Computed values

| Compound | System | Functional | Remark | Pt 4f7/2 core-level binding energy (CLBE, Fermi-level reference, aligned to one measured peak) [eV] | E_B(Pt 4f7/2) − E_B(substrate Pt 4f7/2) [eV] |
|---|---|---|---|---|---|
| clean Pt(111) surface | surface Pt atom (bonded to 9 Pt, and to Cl of the adsorbate; level with the adsorbate-free surface's top heavy atom; one of 4 alike) beside the adsorbed product of the step AlCl3 → AlCl2* + Cl*, coverage 0.94 × 10¹⁴ cm⁻² | RPBE ΔSCF on r²SCAN+rVV10 geometries | its lab check passed, but had no case like this; the program warned about the relaxation's electronic state; the product may have lower forms | 70.92 | -0.14 |